{"compound": "α-cristobalite SiO2(101) with 4.9 single silanols per nm²", "system": "band of the Si-O stretch of OH bonded to Si (mixed with the motion of the slab's own bonds; the higher in wavenumber of 2 such; one mode per cell) at the reacting site before the step O-HfI3* + H2O → O-HfI2(OH)* + HI (earlier: HfI4 binds at O-H and loses I as HI), 1.6 nm² cell", "method": "r²SCAN+rVV10", "remark": "not checked against measurements", "integrated IR absorption intensity per cell, polarised along the surface normal [km/mol]": 1.1}